Calculated properties

When frankdicksonite (BaF2) is calculated with HSE06+D3, the electronic permittivity is 2.22. In the lab, BaF2 (Fm-3m) shows an electronic permittivity of 2.09.